When TiTa2Mo (Fm-3m) is calculated with WC, the volume is 16.7 Å³/atom.
We ran OFR2 on Ti2GaSb3 (P-4m2) and found that its volume is 19.9 Å³/atom.